Simulation summary

HSE06 predicts that neutral interstitial neon (Ne_i) in Al2Zn2Y (I4/mmm) (25-atom simulation cell, with respect to the elemental phases) (remark: doubtful: it includes the strain energy of another functional's geometry) has a formation enthalpy of 4.33 eV.
r2SCAN+D4 gives a neutral copper-on-aluminum antisite defect (Cu_Al) in AlCu2Ca (P63/mmc) (32-atom simulation cell, with respect to the elemental phases) (remark: doubtful) a formation enthalpy of 0.91 eV.
PBEsol predicts that a neutral rhodium monovacancy (V_Rh) in NiRh2ScB (P4/mmm) (30-atom simulation cell, with respect to the elemental phases) has a formation enthalpy of 1.94 eV.
SevenNet-l3i5 (machine-learned potential) predicts that a neutral F vacancy (2-fold site) in K2ZnF4 (I4/mmm) (35-atom cell, from the pure elements) has a formation enthalpy of 4.26 eV.
r2SCAN predicts that a neutral Ca vacancy in Ca2AuCu3Ge4 (P-4m2) (30-atom cell, from the pure elements) has a formation enthalpy of 3.66 eV.
PET-OMat-S (machine-learned potential) predicts that a neutral Li interstitial in AgTlI2 (I4/mcm) (32-atom cell, from the pure elements) has a formation enthalpy of -0.99 eV.
HSE06 predicts that a neutral zinc monovacancy (V_Zn) in AlZnMg6 (P-6m2) (48-atom simulation cell, with respect to the elemental phases) (remark: doubtful: it includes the strain energy of another functional's geometry) has a formation enthalpy of 0.91 eV.
PBEsol predicts that a neutral phosphorus monovacancy (V_P) (site 3 of 3) in Ga7P3Sb4 (Cm) (42-atom simulation cell, with respect to the elemental phases) (remark: doubtful) has a formation enthalpy of 1.80 eV.
vdW-DF2 predicts that a neutral aluminum-on-gallium antisite defect (Al_Ga) (site 3 of 3) in AlGa3NAs3 (Pm) (32-atom simulation cell, with respect to the elemental phases) has a formation enthalpy of -1.07 eV.
MACE-MPA-0 (machine-learned potential) gives a neutral platinum-on-germanium antisite defect (Pt_Ge) in PdPt5Ge2Si (Cm) (27-atom simulation cell, with respect to the elemental phases) a formation enthalpy of 1.16 eV.
vdW-DF2 gives a neutral tungsten monovacancy (V_W) (site 1 of 3) in ordered WSe1.5Te0.5 (P-6m2) (36-atom simulation cell, with respect to the elemental phases) (remark: doubtful: it includes the strain energy of another functional's geometry) a formation enthalpy of 3.27 eV.
HSE06 gives a neutral Be-on-Ta antisite in Be17Ta2 (R-3m) (38-atom cell, Ta-rich) (remark: doubtful: it includes the strain energy of another functional's geometry) a formation enthalpy of 2.77 eV.